Computed values

Task: estimate the r2SCAN on HSE06 geometries result for O-site N neighboring Zr-site Y in m-ZrO2 (charge -1, spin 1/2, on the O site with 4 Zr at a mean 2.21 Å, about C1 symmetry, nucleus: Y with 6 O at 2.15 to 2.34 Å and 1 N at 2.46 Å, part of the defect, 2.46 Å from the atom with the most spin) (remark: this charge is never the stable one; the isotropic part lacks core polarization).
Answer: isotropic part of the ⁸⁹Y hyperfine tensor -14.6 MHz and axial component b of the ⁸⁹Y hyperfine tensor (where A∥ = a + 2b) -5.87 MHz

Q: What does r2SCAN+rVV10 give for Si(OEt)4 adsorbed on fluorinated rutile TiO2(110), with 5.2 terminal F and 5.2 bridging F per nm² (molecular adsorption, coverage 0.87 nm⁻²) (remark: not checked against measurements; depends on the slab's thickness; the surface is metastable, as it has a lower form; a bond of the surface opens)?
A: The adsorption energy, defined as E(adsorbate/surface) − E(surface) − E(free adsorbate) is -1.70 eV.

Task: estimate the r²SCAN result for an O atom (bonded to 1 Ga and 3 Zn; 3.35 Å from the defect) at an O vacancy (charge 0; the missing O was bonded to 2 Ga and 2 Zn; nearest metals Ga at 1.5 Å, Zn at 1.6 Å, Zn at 2.3 Å, Ga at 2.7 Å and Ga at 3.5 Å) in amorphous In-Ga-Zn oxide (In:Ga:Zn = 1:3:6) (remark: such values missed their lab check; a learned potential made the glass; the sign means little, as η is near 1).
Answer: ¹⁷O quadrupole coupling C_Q (eQV_zz/h) 2.05 MHz and quadrupole asymmetry parameter η 0.99

Task: estimate the r2SCAN+rVV10 result for layered hexagonal phase of GaN with a lutetium cation fraction of 33.3%, constrained to stay flat (in-plane cell vectors of the wurtzite phase's (0001) plane scaled by +1% biaxial strain, one special quasi-random Ga32Lu16N48 cell) (remark: not checked against measurements).
Answer: relative energy (wurtzite film = 0) 293.8 meV per formula unit

Q: What does r2SCAN+rVV10//rev-vdW-DF2 give for the elementary step SiH4(ads) → SiH3(ads) + H(ads) on NiSi(111) terminated by both Ni and Si, at a 1-dimethylamino-2-propoxide precoverage of 1.9 nm⁻² (1.54 nm² cell, dmap: 1-dimethylamino-2-propoxide) (remark: the same calculation in rev-vdW-DF2 missed its lab check on clean surfaces' barriers; the layer rearranges into a lower form than its reference; the layer has a lower arrangement that the search missed)?
A: The E_a,rev (from separately adsorbed products) is 1.72 eV.

Task: estimate the r2SCAN ΔSCF on r2SCAN+rVV10 geometries result for a C atom (in C4H10Al; bonded to 3 H and C; C-C 1.54 Å) of the adsorbed product of the step O-H* + AlEt3 → O-AlEt2* + C2H6 on amorphous Ta2O5 with 4.7 OH per nm² (coverage 0.79 per nm²) (remark: not checked against measurements; one small patch, and a learned potential made the glass; the surface is metastable, as it has a lower form; the product may have lower forms).
Answer: C 1s XPS chemical shift vs. C bonded to 3 H and one C in gaseous triethylaluminium -1.65 eV, initial-state effect on the C 1s BE shift relative to the C atom bonded to 3 H and C in AlEt3 vapor -0.55 eV and screening contribution to the C 1s CLS with respect to C bonded to 3 H and C in AlEt3(g) -1.10 eV

Q: What does HSE give for Hf-site W neighboring a missing O atom in monoclinic HfO2 (P21/c) (charge -2, spin 1, on the O site with 3 Hf at a mean 2.08 Å, about C1 symmetry, nucleus: Hf with 7 O at 2.05 to 2.26 Å, 3.73 Å from the atom with the most spin) (remark: hardly checked against measurements for such a metal; the ground state is unsure; the isotropic part lacks core polarization)?
A: The Hf-177 isotropic HFCC is 5.44 MHz and the ¹⁷⁷Hf anisotropic hyperfine parameter b (A∥ = a + 2b) is 0.28 MHz.

Task: estimate the r2SCAN+rVV10 result for the reaction NH3(g) + H* → NH2* + H2(g) (exchange with a surface group; the two bonds swap partners) at a surface Si atom on H-terminated 4H-SiC(11-20) (cell area 1.07 nm²).
Answer: saddle-point distance R(N···Si) of the bond formed in the reaction 1.93 angstrom, H···H distance at the TS (bond formation) 1.02 angstrom, saddle-point distance R(N···H) of the bond broken in the reaction 1.26 angstrom, saddle-point distance R(Si···H) of the bond broken in the reaction 1.78 angstrom and lower bound on the imaginary frequency of the transition state 1263 cm-1

Q: What does r²SCAN give for the Ru-C pair (Ru on Mo's site and interstitial C) in Mo (Im-3m) (108-site supercell, 2.11 Å apart, sharing 4 host neighbours, C beside 5 Mo) (remark: not checked against measurements; may not be converged with the k-mesh)?
A: The pair binding energy (positive when binding is favorable) is -0.013 eV.

Task: estimate the optB88-vdW on rev-vdW-DF2 geometries result for an ordered monolayer of the alcohol C12H26O (R-OH → RO* + H*, R = dodecyl, H* on a surface anion) on bare rutile SnO2(110) (remark: not checked against measurements; sensitive to the slab's thickness; a small difference, which magnifies errors; at one density or more, protons moved, so the layer isn't quite the equation's product).
Answer: reaction energy ΔE_r per molecule inserted into the monolayer (from 3.11 to 4.66 molecules/nm², negative if downhill) -2.0 eV

Task: estimate the HSE result for gallium vacancy near the heterointerface of pseudomorphic Al0.5Ga0.5N grown on GaN(0001) (d = 1.6 Å from interface 2 into GaN, (000-1) N-face of GaN abutting Al0.5Ga0.5N, NN: 4 N) (remark: one site in one model; the defect moves or rebonds away from this site; not converged with the cell's size; this method missed its lab check).
Answer: vertical charge transition level above the GaN VBM (charge +4 → +3) 0.74 eV, energy gained by relaxing the defect in charge state +3 from the geometry of charge state +4 0.70 eV, vertical charge transition level above the GaN VBM (charge +3 → +4) -0.67 eV, energy gained by relaxing the defect in charge state +4 from the geometry of charge state +3 0.70 eV and ΔQ = (Σ m_i ΔR_i²)^½ between charge states +4 and +3 1.8 amu^½ Å

Q: What does HSE06 (partly with r2SCAN force constants) + T-matrix and Boltzmann transport give for Ga-site Co in ZnInGaO4 (R3m) (chemically ordered model, uncharged defects at 1E20/cm³, 2 unpaired e⁻ per defect) (remark: the same calculation in r2SCAN missed its lab check; leaves out scattering by the defect's spin or reorientation; the real, disordered material conducts heat much less well)?
A: The ⟨τ_ph-def⁻¹⟩ at 1.5 THz (IFC perturbation only) is 0.096 ns⁻¹.